Computed values

Within DFT-PBEsol, the junction with 6 atomic layers of NaCl-type TiN(001) sandwiched between bcc Mo(110) electrodes (layers given from bottom to top, coincidence supercell of 7:5:7 surface cells, strain ≤ 2.6%, close-packed directions rotated by 9° then 9° from one crystal to the next) (remark: the same calculation in r2SCAN missed its lab check; an idealized interface) is found to have an adhesion energy between the TiN and the upper Mo of 2.89 J/m². Within DFT-PBEsol, the bcc Mo(110) / 7 atomic planes of Ta-terminated WC-type TaN(0001) / bcc Mo(110) junction (listed from the bottom up, matched at 15:14:15 surface cells, strained by up to 0.9%, close-packed rows parallel) (remark: the same calculation in r2SCAN missed its lab check; an idealized interface) is found to have an adhesion energy between the TaN and the upper Mo of 5.92 J/m². the bcc W(110)/TaN(111)/bcc W(110) junction with 7 atomic layers of N-terminated rock-salt TaN (layers given from bottom to top, coincidence supercell of 6:5:6 surface cells, strain ≤ 1.3%, close-packed directions rotated by 19° then 19° from one crystal to the next) was studied in DFT-PBEsol (remark: the same calculation in r2SCAN missed its lab check; an idealized interface; a lower structure may exist), where its adhesion energy between the TaN and the upper W equals 3.12 J/m². the fcc Cu(111) / 7 atomic planes of N-terminated WC-type TaN(0001) / fcc Cu(111) junction (listed from the bottom up, matched at 4:3:4 surface cells, strained by up to 0.4%, each crystal's close-packed rows turned from the last one's by 30° then 30°, the two leads twinned) was studied in RPBE (remark: the same calculation in r2SCAN missed its lab check; an idealized interface), where its adhesion energy between the TaN and the upper Cu equals 1.20 J/m².